Calculated properties

When interfacial diffusion of Zn along the Ti-terminated Ir(111)–TiN(111) coincidence boundary (matched at 16:13 surface cells, rotated by 13.9°, TiN strained by 0.8% and 0.8%) is calculated with r2SCAN (remark: this method missed its lab check; an idealized interface; metastable, as the host can rebuild around the defect), the diffusion barrier of the Zn_IrV_Ir pair along [-101] is 2.56 eV and the diffusion barrier of the Zn_IrV_Ir pair along [1-21] is 2.56 eV.